compound; space group; method; remark; energy of mixing from Ba2ZrTiO6 and Sr2ZrTiO6 in the Fm-3m structure [meV/atom]
TiZrSrBaO6; #216; PBE+U; doubtful: the cell and its end members may not have kept one structure; 4.154